Calculated properties

* Ga2AlP2As (Imm2): SevenNet-0 (machine-learned potential) modulus of rigidity (Hill average) 32.00 GPa, Young's modulus E in the Hill approximation 83.98 GPa, ν (Hill average) 0.312, Vickers hardness (empirical model) 4.832 GPa, speed of sound (longitudinal, polycrystalline) 5.512 km s⁻¹, polycrystalline shear wave velocity 2.881 km s⁻¹